DFT results

the gas-phase protolysis HfCl2I2 + HI → HfClI3 + HCl
functional: ωB97X-D3(BJ)
reacting Hf-Cl bond length in reactant 1: 2.31 Å
Mayer's bond order for the reacting hafnium-chlorine bond in the first-listed reactant: 1.19
first reactant's Hirshfeld charge on hafnium: 0.52 e
r(H-I) for the reacting bond of reactant 2: 1.61 Å
Mayer's bond order for the reacting hydrogen-iodine bond in the second-listed reactant: 0.99